Computed values

Task: estimate the r²SCAN on HSE06 geometries result for F at the O position (F_{O}) in α-quartz GeO2 (charge 0, spin 1/2, about C1 symmetry, nucleus: O with 2 Ge at 1.73 to 1.76 Å, 3.42 Å from the atom with the most spin) (remark: this charge is never the stable one; in a test radical the isotropic part was over 25% off the all-electron value).
Answer: isotropic part of the ¹⁷O hyperfine tensor -17.9 MHz and ¹⁷O dipolar hyperfine coupling T (A∥ = a_iso + 2T) -0.88 MHz

Q: What does PBEsol on HSE06 geometries give for Zr at the Si position neighboring a H interstitial (Zr_{Si}–H_{i}) in low quartz (O2Si) (charge 0, spin 1/2, about C1 symmetry, nucleus: O with 2 Si at 1.61 Å, 3.72 Å from the atom with the most spin) (remark: this charge is never the stable one)?
A: The isotropic part of the ¹⁷O hyperfine tensor is -32.6 MHz, the ¹⁷O dipolar hyperfine coupling T (A∥ = a_iso + 2T) is -3.92 MHz, the e²qQ/h for ¹⁷O is -5.39 MHz and the atomic spin population (Voronoi partitioning) is 0.046 electrons.

Q: What does DD-PBE0 on HSE06 geometries give for C at the O position neighboring an O monovacancy (C_{O}–V_{O}) in ordered Hf0.5Zr0.5O2 (No. 7) (polar orthorhombic phase, Hf and Zr in alternate (001) planes, charge -1, spin 1/2, on the O site with 1 Hf and 2 Zr at a mean 2.11 Å and the O site with 2 Hf and 2 Zr at a mean 2.19 Å, about C1 symmetry, nucleus: O with 2 Hf at 2.03 to 2.12 Å and 1 Zr at 2.17 Å, 3.19 Å from the atom with the most spin) (remark: this charge is never the stable one)?
A: The isotropic part of the ¹⁷O hyperfine tensor is -13.9 MHz, the ¹⁷O dipolar hyperfine coupling T (A∥ = a_iso + 2T) is -3.49 MHz, the e²qQ/h for ¹⁷O is 1.42 MHz and the atomic spin population (Voronoi partitioning) is 0.045 electrons.

Task: estimate the DD-PBE0 on HSE06 geometries result for N on O's site next to a vacancy of O in rutile SnO2 (P42/mnm) (charge +2, spin 1/2, about C2v symmetry, nucleus: O with 3 Sn at 2.06 to 2.08 Å, 2.99 Å from the atom with the most spin, mean of 4 alike).
Answer: isotropic part of the ¹⁷O hyperfine tensor -0.09 MHz, ¹⁷O dipolar hyperfine coupling T (A∥ = a_iso + 2T) -1.34 MHz, e²qQ/h for ¹⁷O 6.32 MHz and atomic spin population (Voronoi partitioning) 0.005 electrons

Q: What does r²SCAN on HSE06 geometries give for As at the O position (As_{O}) in wurtzite OZn (charge 0, spin 1/2, about Cs symmetry, nucleus: O with 4 Zn at 1.97 to 1.99 Å, 3.33 Å from the atom with the most spin, mean of 2 alike) (remark: in a test radical the isotropic part was over 25% off the all-electron value)?
A: The isotropic part of the ¹⁷O hyperfine tensor is -14.9 MHz and the ¹⁷O dipolar hyperfine coupling T (A∥ = a_iso + 2T) is -6.06 MHz.

Q: What does r²SCAN on HSE06 geometries give for P at the Si position (P_{Si}) in sinoite (N2OSi2) (charge 0, spin 1/2, about C1 symmetry, nucleus: O with 1 Si at 1.65 Å and 1 P at 1.69 Å, 1.69 Å from the atom with the most spin) (remark: this charge is never the stable one; in a test radical the isotropic part was over 25% off the all-electron value)?
A: The isotropic part of the ¹⁷O hyperfine tensor is -138 MHz and the ¹⁷O dipolar hyperfine coupling T (A∥ = a_iso + 2T) is -26.8 MHz.

Q: What does r²SCAN on HSE06 geometries give for a Mo interstitial (Mo_{i}) in baddeleyite-type HfO2 (charge +2, spin 1, about Ci symmetry, nucleus: O with 4 Hf at 2.16 to 2.30 Å, 3.12 Å from the atom with the most spin, mean of 2 alike) (remark: the ground state is unsure; in a test radical the isotropic part was over 25% off the all-electron value)?
A: The isotropic part of the ¹⁷O hyperfine tensor is -3.97 MHz and the ¹⁷O dipolar hyperfine coupling T (A∥ = a_iso + 2T) is -1.68 MHz.

Task: estimate the r²SCAN on HSE06 geometries result for a Zn monovacancy (V_{Zn}) in GaInO4Zn (No. 10) (Ga and Zn ordered in rows, charge +1, spin 1/2, about C1 symmetry, nucleus: O with 2 Ga at 1.82 to 1.99 Å and 1 Zn at 1.92 Å, 2.93 Å from the atom with the most spin) (remark: the state is in doubt; in a test radical the isotropic part was over 25% off the all-electron value).
Answer: isotropic part of the ¹⁷O hyperfine tensor -6.19 MHz and ¹⁷O dipolar hyperfine coupling T (A∥ = a_iso + 2T) -4.74 MHz

Task: estimate the PBEsol on HSE06 geometries result for Si at the Al position neighboring a H interstitial (Si_{Al}–H_{i}) in sapphire (Al2O3) (charge -1, spin 1/2, about C3 symmetry, nucleus: O with 4 Al at 1.85 to 1.98 Å, 3.94 Å from the atom with the most spin, mean of 3 alike).
Answer: isotropic part of the ¹⁷O hyperfine tensor -6.99 MHz, ¹⁷O dipolar hyperfine coupling T (A∥ = a_iso + 2T) -0.45 MHz, e²qQ/h for ¹⁷O 2.17 MHz and atomic spin population (Voronoi partitioning) 0.003 electrons

Q: What does DD-PBE0 on HSE06 geometries give for Al at the Ti position (Al_{Ti}) in anatase (O2Ti) (charge +1, spin 1, about Cs symmetry, nucleus: O with 1 Al at 1.87 Å and 2 Ti at 1.88 to 2.04 Å, 2.65 Å from the atom with the most spin, mean of 2 alike) (remark: a lower, rearranged state exists)?
A: The isotropic part of the ¹⁷O hyperfine tensor is -5.09 MHz, the ¹⁷O dipolar hyperfine coupling T (A∥ = a_iso + 2T) is -3.89 MHz, the e²qQ/h for ¹⁷O is -1.51 MHz and the atomic spin population (Voronoi partitioning) is 0.054 electrons.

Q: What does PBEsol on HSE06 geometries give for a native O interstitial (O_{i}) in cubic In2O3 (charge +1, spin 1/2, about C1 symmetry, nucleus: O with 1 O at 1.32 Å and 2 In at 2.20 to 2.27 Å, 1.32 Å from the atom with the most spin)?
A: The isotropic part of the ¹⁷O hyperfine tensor is -15.3 MHz, the ¹⁷O dipolar hyperfine coupling T (A∥ = a_iso + 2T) is -60.9 MHz, the e²qQ/h for ¹⁷O is -13.8 MHz and the atomic spin population (Voronoi partitioning) is 0.356 electrons.

Task: estimate the PBEsol on HSE06 geometries result for N on O's site next to a vacancy of O in HfSiO4 (I41/amd) (charge 0, spin 1/2, about Cs symmetry, nucleus: O with 1 Si at 1.64 Å and 2 Hf at 2.11 to 2.24 Å, 1.64 Å from the atom with the most spin, mean of 2 alike) (remark: this charge is never the stable one).
Answer: isotropic part of the ¹⁷O hyperfine tensor -21.9 MHz, ¹⁷O dipolar hyperfine coupling T (A∥ = a_iso + 2T) -6.54 MHz, e²qQ/h for ¹⁷O -2.63 MHz and atomic spin population (Voronoi partitioning) 0.043 electrons

Q: What does r²SCAN on HSE06 geometries give for C at the O position neighboring a H interstitial (C_{O}–H_{i}) in monoclinic O2Zr (No. 14) (charge 0, spin 1/2, on the O site with 3 Zr at a mean 2.09 Å, about C1 symmetry, nucleus: O with 4 Zr at 2.14 to 2.27 Å, 2.63 Å from the atom with the most spin) (remark: this charge is never the stable one; in a test radical the isotropic part was over 25% off the all-electron value)?
A: The isotropic part of the ¹⁷O hyperfine tensor is -9.39 MHz and the ¹⁷O dipolar hyperfine coupling T (A∥ = a_iso + 2T) is -4.50 MHz.

Task: estimate the DD-PBE0 on HSE06 geometries result for B at the Mg position (B_{Mg}) in B1 MgO (charge 0, spin 1/2, about C3v symmetry, nucleus: O with 5 Mg at 1.96 to 2.06 Å, 2.76 Å from the atom with the most spin, mean of 3 alike).
Answer: isotropic part of the ¹⁷O hyperfine tensor -41.1 MHz, ¹⁷O dipolar hyperfine coupling T (A∥ = a_iso + 2T) -4.75 MHz, e²qQ/h for ¹⁷O 1.61 MHz and atomic spin population (Voronoi partitioning) 0.041 electrons

Task: estimate the HSE result for a vacancy of O next to interstitial H in hexagonal La2O3 (P-3m1) (charge -2, spin 3/2, on the O site with 4 La at a mean 2.39 Å, about C3v symmetry, nucleus: O with 4 La at 2.33 to 2.43 Å, 4.65 Å from the atom with the most spin, mean of 6 alike) (remark: the ground state is unsure).
Answer: isotropic part of the ¹⁷O hyperfine tensor -0.58 MHz, ¹⁷O dipolar hyperfine coupling T (A∥ = a_iso + 2T) -0.59 MHz, e²qQ/h for ¹⁷O 0.59 MHz, ηQ 0.60, atomic spin population (Voronoi partitioning) 0.044 electrons and PAW-sphere p spin population of the atom 0.006 electrons

Task: estimate the r²SCAN on HSE06 geometries result for a Ti monovacancy (V_{Ti}) in tetragonal O3SrTi (charge -3, spin 1/2, about C1 symmetry, nucleus: O with 2 Ti at 1.88 to 2.05 Å and 2 Sr at 2.58 to 2.60 Å, 2.79 Å from the atom with the most spin) (remark: this charge is never the stable one; some of the distortion may be the host's own; in a test radical the isotropic part was over 25% off the all-electron value).
Answer: isotropic part of the ¹⁷O hyperfine tensor -3.25 MHz and ¹⁷O dipolar hyperfine coupling T (A∥ = a_iso + 2T) -3.68 MHz